First-principles data

| Compound | Symmetry | Functional | Remark | Formation energy [eV per atom] |
|---|---|---|---|---|
| BaZnAsF | P4/nmm | DFT (PBEsol) | - | -1.92 |
| Ga4TeSe3 | R3m | PBEsol+D3 | doubtful: it includes the strain energy of another functional's geometry | -0.50 |
| Sr-Pt-Au-Sn compound Sr2Pt3AuSn4 | P-4m2 | SCAN | doubtful: it includes the strain energy of another functional's geometry | -0.90 |
| Li2CdSTe | P3m1 | r2SCAN meta-GGA | - | -1.03 |